Computed values

Formula; Symmetry; measured; Method; Remark; Total magnetic moment per atom [Bohr magnetons per atom]
Ba2Sb; I4/mmm; -; r2SCAN+rVV10; the magnetic order is undecided; 0.11
MgBe8P6; P2/c; -; DFT (r2SCAN); -; 0.00
BaAg2MnO6; P21/m; -; DFT (r2SCAN); -; 0.00
HfTiF7; Amm2; -; r2SCAN+U; -; 0.00
HfVO4; I41/a; -; DFT (r2SCAN); -; 0.17
ScAl3O6; Ia-3; -; DFT (r2SCAN); -; 0.00
NaTlRhMo2O3(PO4)3; Pmmn; -; r2SCAN+U; -; 0.00
TaNi3CuZn2Ga; P4/nmm; -; DFT (r2SCAN); -; 0.00
TiMnCo4Ge2; Amm2; Co2Mn0.5Ti0.5Ge (alloy, Fm-3m): saturation moment per atom = 0.85 μB (low temperature compared to Tc, SQUID magnetometry); DFT (r2SCAN); -; 0.88
NH4Cu2F5·NH3; Cc; -; r2SCAN+rVV10; -; 0.00
V3Fe5Zn2; P4/mmm; -; DFT (r2SCAN); the magnetic order is undecided; 0.90
KGaSe2; I-4m2; -; r2SCAN+rVV10; -; 0.00
ScNb3Mn4Be4; P-4m2; -; DFT (r2SCAN); -; 0.00
MgPdV2O6; P1; -; r2SCAN+U; the magnetic order is undecided; 0.00
SrCoO2F; P21/m; -; r2SCAN+U; -; 0.00
LiV2O4; Fd-3m; -; r2SCAN+U; -; 0.43
Mn2BiSb; Pnma; -; DFT (r2SCAN); -; 1.93
CuFeTeO5F; Pna21; -; r2SCAN+U; -; 0.00
CoNi2P; P-4; -; r2SCAN+rVV10; the magnetic order is undecided; 0.20
LiMo4Co5Ge5; I-4; -; r2SCAN+rVV10; -; 0.00
Zr4CoPd4Pb4; P-43m; -; DFT (r2SCAN); -; 0.00
Ni3V2O6; P-1; -; r2SCAN+U; -; 0.00
MgCr2ZrTe5; C2/m; -; r2SCAN+rVV10; -; 0.73
Ti4SiAs3; P-6m2; -; DFT (r2SCAN); -; 0.00
Cu6ZnSn; Pmm2; -; DFT (r2SCAN); -; 0.00
U2Co2Al; P4/mbm; -; DFT (r2SCAN); -; 0.62
Cu2TiO5; P1; -; DFT (r2SCAN); -; 0.00
CrSi2; I4/mmm; -; DFT (r2SCAN); -; 0.00
ZnNi3O4; Cmmm; -; r2SCAN+U; -; 0.25
Au2ScRuO6; P-1; -; DFT (r2SCAN); -; 0.00
Ru3Si; P21/m; -; DFT (r2SCAN); -; 0.00
W19MoSi4; Pmmm; -; DFT (r2SCAN); -; 0.00